## Sc4AgZn (P4/mmm, tetragonal), (110)-oriented surface, 9.2 Å film
PET-OMat-S (machine-learned potential) results
surface energy γ: 0.97 J m⁻²

## In3S4 (I41/amd, tetragonal), iron substituting for indium (FeIn) (4-fold site), 1 in 12
r²SCAN+rVV10 results
density of electronic states g(E) within roughly 0.4 eV on either side of the Fermi level: 0.267 states/eV per atom
near-EF spin polarization: -22.42 %
net spin magnetisation per cell: 2.86 Bohr magnetons
largest local magnetic moment (spin contribution): 2.994 Bohr magnetons